Calculated properties

Ti$_6$VRh$_5$ (Immm, #71) was studied in r²SCAN, where its reflectance (450 nm) equals 45 %, its reflectance (550 nm) equals 57 %, its reflectance (633 nm) equals 64 % and its reflectance (650 nm) equals 65 %.

Within r²SCAN, Ta$_3$Be$_2$ (P4/mbm, #127) is found to have a reflectance (450 nm) of 43 %, a reflectance (550 nm) of 42 %, a reflectance (633 nm) of 52 % and a reflectance (650 nm) of 54 %.

La2Zn4Ga3Si (P-4m2) was studied in r²SCAN, where its reflectance (450 nm) equals 58 %, its reflectance (550 nm) equals 58 %, its reflectance (633 nm) equals 58 % and its reflectance (650 nm) equals 57 %.

ScZrCr$_4$ (I$\bar{4}$m2, #119) was studied in r²SCAN, where its reflectance (450 nm) equals 49 %, its reflectance (550 nm) equals 51 %, its reflectance (633 nm) equals 53 % and its reflectance (650 nm) equals 53 %.

Within r²SCAN, SrY$_4$Rh$_5$ (P4/mmm, #123) is found to have a reflectance (450 nm) of 35 %, a reflectance (550 nm) of 44 %, a reflectance (633 nm) of 53 % and a reflectance (650 nm) of 54 %.

LaCoP (P6$_3$/mmc, #194) was studied in r²SCAN, where its reflectance (450 nm) equals 38 %, its reflectance (550 nm) equals 41 %, its reflectance (633 nm) equals 48 % and its reflectance (650 nm) equals 50 %.

Ca$_2$LaSiN (P4/mmm, #123) was studied in r²SCAN, where its reflectance (450 nm) equals 38 %, its reflectance (550 nm) equals 36 %, its reflectance (633 nm) equals 35 % and its reflectance (650 nm) equals 35 %.

Within r²SCAN, LaNi$_2$Al (Pmma, #51) is found to have a reflectance (450 nm) of 52 %, a reflectance (550 nm) of 52 %, a reflectance (633 nm) of 54 % and a reflectance (650 nm) of 54 %.